First-principles data

hydroxylated (101) face of α-cristobalite (SiO$_{2}$) bearing 4.9 Q³ silanols per nm², etch step (*O)SiF3 + HF(g) + NH3(g) → *OH + NH3(g) + SiF4(g) (HF breaking the last Si-O back bond, with NH3 as the proton's relay), 1.63 nm² cell; HSE06-D3(BJ)//r2SCAN+rVV10 with a ωB97M-V cluster correction (remark: r2SCAN+rVV10 missed its lab check on barriers; a barrierless path may exist; a higher saddle may lie on the way; a lower path may exist; the saddle covers only a later part of the step); TS energy relative to isolated reactants -0.98 eV
amorphous Si$_{52}$N$_{56}$H$_{16}$ (a model of Si-rich SiN:H at 13 at.% H concentration), reaction Si-N + HCl → Si-Cl + H-N of one molecule with one Si-N bond, mean over 3 typical bonds; r2SCAN+rVV10 (remark: barely checked against measurements; the glass is a bond-switching model; probably about 0.2 eV too low, to judge by coupled cluster on molecules; many such bonds gave no path; at some sites the attacked bond doesn't fully break; at some sites a higher saddle may lie on the way); energy of the activated complex relative to the free gas and the bare glass 1.79 eV; activation energy relative to the molecule's lowest-energy state next to the bond 1.58 eV
amorphous As2Se3, reaction As-Se + NH3 → As-NH2 + H-Se of one molecule with one As-Se bond, at one 2.42 Å bond picked as typical, with the attacked As bonded to 3 Se, and the leaving Se to 2 As at an angle of 100° to the bond; r2SCAN+rVV10 (remark: barely checked against measurements; a learned potential made the glass; probably about 0.2 eV too low, to judge by coupled cluster on molecules); energy of the activated complex relative to the free gas and the bare glass 1.43 eV; activation energy relative to the molecule's lowest-energy state next to the bond 1.16 eV
Si$_{2}$N$_{2}$O in the amorphous state, reaction Si-N + HCl → Si-Cl + H-N of one molecule with one Si-N bond, at one 1.72 Å bond picked for a low transition state, with the attacked Si bonded to 1 O and 3 N, and the leaving N to 3 Si at angles of 87° and 122° to the bond; r2SCAN+rVV10 (remark: barely checked against measurements; a learned potential made the glass; probably about 0.2 eV too low, to judge by coupled cluster on molecules; the highest of 2 saddles; the attacked bond doesn't fully break); energy of the activated complex relative to the free gas and the bare glass 0.37 eV; activation energy relative to the molecule's lowest-energy state next to the bond 0.11 eV
WO$_{3}$ in the amorphous state, reaction W-O + H2 → W-H + H-O of one molecule with one W-O bond, at one 1.7 Å bond picked for a low product, with the attacked W bonded to 4 O, and the leaving O to 1 W; r2SCAN on r2SCAN+rVV10 geometries (remark: barely checked against measurements; a learned potential made the glass; its cells are open ones, with large voids; probably about 0.2 eV too low, to judge by coupled cluster on molecules; the search is unsure in glasses with a metal; reducing the cations instead may be far more favourable; the attacked bond doesn't fully break); energy of the activated complex relative to the free gas and the bare glass 1.38 eV; activation energy relative to the molecule's lowest-energy state next to the bond 1.42 eV